Calculated properties

* N-doped amorphous Ga-Zn-O (one N_O, Ga:Zn = 2:1), relative to half a molecule each of N2 and O2, electron chemical potential at the CBM, O site with original nearest neighbours Ga at 1.80, 1.84 Å and Zn at 2.13 Å: DFT (r2SCAN) (remark: a learned potential made the glass; not checked against measurements, and a related check on crystals missed; one site in one model) charged-state formation energy (q = +1) 5.49 eV, charged-state formation energy (q = -1) 3.35 eV
* gaseous Mg(SiMe3)Cl, name: chloro(trimethylsilyl)magnesium: ωB97M-V//ωB97X-D3(BJ) (remark: not checked against measurements) vertical ionization energy 8.65 eV, AIE 8.00 eV, adiabatic EA 0.53 eV, anion vertical detachment energy 1.14 eV
* β-trisilicon tetranitride, (Si_N–Al_Si) defect complex, lowest formation energy configuration for each q: DFT (r2SCAN) (remark: not checked against measurements) lowest principal value of the force dipole tensor at defect charge q = +2, Fermi level at the top of the valence band (positive when it dilates the crystal) 2.0 eV, second-largest principal value of the elastic dipole tensor Pij at q = +2 with the Fermi level at the valence band edge (positive sign for expansion) 9.2 eV, elastic dipole tensor, max. principal value (q = +2, EF at VBM, > 0 for expansion) 34.1 eV
* bare MgO(100), top Mg atom (originally bonded to 5 O) carrying 2 Cl and 1 DME (the surface has 2 H on its O atoms; DME = 1,2-dimethoxyethane), 1.41 nm² cell: r²SCAN+rVV10 (remark: a state may be metastable) Bader charge q of the magnesium atom 1.75 e, overall QTAIM (Bader) charge of the ligands -1.77 e, Δz(Mg), outward positive 1.17 Å, bond length from the Mg atom to its nearest bonded surface atom 1.99 Å, number of bonds still linking the Mg atom to the surface 2
* bare Ni(111), surface Ni atom (bonded to H and 9 Ni; level with the adsorbate-free surface's top heavy atom; one of 4 alike) beside the adsorbed product of the step H2 → H* + H* (H2 dissociates at a bond to H), coverage 1.20 per nm²: r²SCAN ΔSCF on r²SCAN+rVV10 geometries (remark: the product may have lower forms; about the mean of a spin-split line) ΔBE(Ni 2p3/2) vs. the substrate peak -0.22 eV, initial-state contribution to the Ni 2p3/2 core-level shift relative to the substrate peak -0.39 eV, ΔBE_final(Ni 2p3/2) vs. substrate peak 0.17 eV
* hydroxylated hexagonal La2O3(0001) surface at a coverage of 10.0 OH nm⁻², O atom (in C2H6AlO; bonded to H and Al, and to La of the surface; accepting 2 H bonds from O) of the adsorbed product of the step O-AlEt2* + H2O → O-AlEt(OH)* + C2H6 (earlier: AlEt3 monomer binds at O-H and loses Et as C2H6), surface coverage 0.83 nm⁻²: r²SCAN ΔSCF on r²SCAN+rVV10 geometries (remark: not checked against measurements; one of several forms of this termination; the surface is metastable, as it has a lower form; the product may have lower forms; a little less sure, as it converged slowly) shift in O 1s core ionisation energy relative to oxygen attached to 2 H in H2O gas -3.97 eV, final-state component ΔE_final of the O 1s shift from O bonded to 2 H in H2O gas -2.68 eV
* gaseous WCl5(OiPr), name: pentachloro(isopropoxo)tungsten: binary-encounter-Bethe (BEB) theory on G0W0 levels//ωB97X-D3(BJ) (remark: not checked against measurements) maximum total electron-impact ionization cross section 32.3 Å², electron energy at the ionization cross section maximum 71 eV
* crystalline CaO in Fm-3m, etch reaction CaO(s) + 2 HCl(g) + 2 CO(g) → CaCl2(CO)2(g) + H2O(g): HSE06-D3(BJ)//r²SCAN+rVV10 (remark: only r2SCAN+rVV10 has a lab check's verdict) overall reaction energy per atom removed 0.26 eV
* tantalum(III) nitride in P-62m, #189, diffusion of interstitial Mn: optB86b-vdW on r²SCAN geometries (remark: not checked against measurements; a lower path may be missing) migration barrier Em (∥ [001]) 1.21 eV, upper-bound activation energy for migration in three dimensions 1.66 eV
* ruthenium monoaluminide in Pm-3m, #221, freestanding (111) thin film (t = 1.12 nm), ordered array of 6.5 fluorine adatoms per nm² on the upper face of 13 atomic layers ending in aluminum on both sides: RPBE on rescaled r²SCAN geometries (remark: this method missed its lab check on elements' work functions) WF (avg. of top and bottom faces) 4.90 eV
* unsupported (101) nanosheet comprising 6 cationic layers of t-Hf0.5Zr0.5O2 (P42/nmc), indexed on a 3.6 × 3.6 × 5.2 Å cell, Hf and Zr in alternate planes, with 2 H2O taken up on each face, doped with 1 Ti for Hf per 45 Å² cell, dopants in the outermost cation layer at the face with the higher vacuum level before doping: PBEsol on r²SCAN+rVV10 geometries (remark: not checked against measurements; sensitive to the arrangement of H) vacuum-level step of the doped film minus that of the undoped film (each as the originally higher-level face minus the other) -0.09 eV
* aq. reaction producing SiHF2(ONH2) + SiH4 from SiHF2(SiH3) + NH2OH, undissociated species, c = 1 mol/L, pure H2O as implicit solvent only: r²SCAN-D4/SMD//B3LYP-D4 (remark: checked against only a few measurements) reaction free energy at 25 °C -113.1 kJ/mol
* amorphous InGaZnO4 bearing 6.9 OH groups per square nanometer, N atom (bonded to 2 C and Hf; N-C 1.45 Å, N-Hf 2.01 Å; one of 2 alike) of intact adsorbed Hf(NEtMe)4, surface coverage 0.43 nm⁻²: r²SCAN ΔSCF on r²SCAN+rVV10 geometries (remark: its lab check passed, but had no case like this; one small patch, and a learned potential made the glass; the surface is metastable, as it has a lower form; at best metastable, as a reacted form is lower) binding energy Eb of the nitrogen 1s level with respect to the vacuum level of the surface without adsorbates (calibrated to one measured line) 402.55 eV
* niobium(IV) carbide in Fm-3m, #225, Mn diffusing by the vacancy mechanism, replacing niobium, with a niobium-site vacancy as its partner: optB86b-vdW on r²SCAN geometries (remark: not checked against measurements; activation energies built on it missed their lab check) barrier to long-range 3D migration 4.41 eV, maximum saddle-point energy of the dopant-moving jumps, with the lowest dopant–vacancy pair as zero 2.29 eV
* step O3* → O2* + O* on hfac-precovered Ir(211) (1.6 hfac/nm²), 1.82 nm² cell, hfac: hexafluoroacetylacetonate: harmonic transition-state theory on RPBE//rev-vdW-DF2 (remark: a stray imaginary mode, so a lower structure may lie near; no saddle was found on the path; may be too fast, as any rise to the separated fragments isn't counted) log10 of the reverse reaction rate per site in s⁻¹ at unit coverages and 300 °C -12.2
* amorphous phase of In-Ga-Zn-O with 1:3:6 cation stoichiometry, O atom (bonded to 1 In and 2 Zn; 2.92 Å from the defect) at an O vacancy with one H 2.4 Å away (charge -1; as H on metal; the missing O was bonded to 2 In, 1 Ga and 1 Zn; the metals nearest to the vacant site are In at 1.7 Å, Ga at 1.9 Å, Zn at 2.3 Å, In at 2.6 Å and Zn at 3.4 Å): LAK on r²SCAN geometries (remark: such values missed their lab check; a learned potential made the glass; it may ionize in a larger cell; metals trap two of the electrons, and in HSE06 such forms are almost never as stable as charge +1) ¹⁷O quadrupolar coupling constant C_Q 4.99 MHz
* cubic strontium titanium oxide in Pm-3m, #221, point defect Br_O: DFT (r2SCAN) bromine Bader net charge at a total defect charge of +1 -0.65 e
* 4H-SiC(000-1) with a monolayer of H (one on each outermost C atom), etch step (*Si)3CH + NF2(g) → (*Si)3C• + NHF2(g) (NF2• taking H), 0.98 nm² surface cell: HSE06-D3(BJ)//r²SCAN+rVV10 with a ωB97M-V cluster correction (remark: not checked against measurements; on the hexagonally stacked one of this polytype's two terraces) E(separated products) − E(separated reactants) 1.12 eV
* diffusion of the pair of substitutional Cl and a vacancy on Cu sites along the Σ5 (310)[001] symmetric tilt grain boundary in θ-CuAl2: RPBE (remark: not checked against measurements; a path might leave an antisite behind; a lower path may exist) [1-30] migration barrier 2.18 eV
* MoCl5* + H* → MoCl4* + HCl* over Mo(321) at an H precoverage of 10.8 per nm², surface cell area 1.11 nm²: harmonic transition-state theory on r²SCAN+rVV10//rev-vdW-DF2 (remark: the same calculation in rev-vdW-DF2 missed its lab check on clean surfaces' barriers; it may split as it lands; the barrier may be far too high, as the path may not begin at the reactant's lowest pose; the layer rearranges into a higher form than its reference, and a lower one may exist; the path's real top is probably higher; only an estimate, as no saddle converged; may be too fast, as any rise to the separated fragments isn't counted) log10 of the forward rate constant in s⁻¹ at 200 °C, per site at unit coverages -8.6, log10 of the forward rate constant in s⁻¹ at 300 °C, per site at unit coverages -4.3, log10 of the forward rate constant in s⁻¹ at 400 °C, per site at unit coverages -1.2
* metallic silver in Fm-3m, #225, Cd diffusing by the vacancy mechanism, replacing silver, with a silver-site vacancy as its partner: DFT (r2SCAN) Bader charge on Cd in the most stable configuration 0.33 e, magnetic moment of the cadmium atom in the minimum-energy configuration 0 μB, ΔV_rel (ground state) -3.1 Å³, minimum Cd-Ag distance in the ground state 2.87 Å
* Sr5Ti4O13:Ba (Ruddlesden-Popper structure, 1 Ba in place of Sr per 2 f.u.), stress-free, space group Amm2, the ideal Ruddlesden-Popper cell's axes a ≤ b: PBEsol on r²SCAN+rVV10 geometries (remark: not checked against measurements; its symmetry isn't settled) mean Born effective charge Z*aa of Sr 2.48 e, average Sr Born charge Z* parallel to b 2.48 e, mean Z*cc(Sr) 2.69 e, mean Born effective charge Z*aa of Ba 2.78 e, average Ba Born charge Z* parallel to b 2.78 e, mean Z*cc(Ba) 2.47 e
* Br-exchanged Ge(100)-(2×1):H (one H per dimer atom) with 3.1 H per nm² converted to Br, 1.28 nm² surface cell: r²SCAN+rVV10 Q_Bader (mean, before modification) of surface Ge that ends up bonded to 1 added Br 0.31 e, mean net atomic charge (Bader) after modification, surface Ge with 1 added Br neighbours 0.38 e, mean Ge–Ge back-bond length before modification, for back bonds that stay intact, surface Ge bonded to 1 of the added Br 2.463 Å, final mean length of surviving Ge–Ge back bonds at surface Ge coordinated by 1 added Br 2.469 Å
* amorphous In-Ga-Zn oxide (In:Ga:Zn = 2:1:2), O atom (bonded to 1 In, 1 Ga and 2 Zn; to 1 Ga and 2 Zn without the defect; 2.78 Å from the defect) at an O vacancy (charge +2; the missing O was bonded to 2 In, 1 Ga and 1 Zn; nearest metals Ga at 2.1 Å, Zn at 2.4 Å, In at 2.4 Å, In at 2.7 Å and Ga at 3.0 Å): DFT (r2SCAN) (remark: such values missed their lab check; a learned potential made the glass; includes a lasting rearrangement of the glass) ¹⁷O quadrupolar coupling constant C_Q 2.97 MHz, EFG asymmetry parameter η 0.30